Computed values

PBEsol on r2SCAN+rVV10 geometries gives a free-standing (101) film of 8 cation layers cut from polar orthorhombic (Pca21) Hf0.5Zr0.5O2 (polar axis c, Hf and Zr in alternate planes, with 1 HCl taken up on each face per 37 Å² cell) (remark: not checked against measurements; it may have no barrier to the lower form; sensitive to the arrangement of H; only metastable) a vacuum level offset ΔE_vac (positive polar face minus negative polar face) of -1.75 eV. LDA on r2SCAN+rVV10 geometries predicts that an isolated slab with 5 metal-atom layers built from bulk ferroelectric Pca21 ZrO2 in the (111) orientation ([001] polar axis, nitrogen replacing surface oxygen, 1 × (2 N for 3 O) per face per 46 Å²) (remark: not checked against measurements) has a vacuum level offset ΔE_vac (positive polar face minus negative polar face) of -0.96 eV. LDA on r2SCAN+rVV10 geometries gives an isolated slab with 8 metal-atom layers built from bulk ferroelectric Pca21 HfO2 in the (111) orientation (polar axis: c, surface substitution: one O by 2 F, substitutions per face: 4, cell area: 45 Å²) (remark: not checked against measurements) a vacuum level offset ΔE_vac (positive polar face minus negative polar face) of -1.73 eV.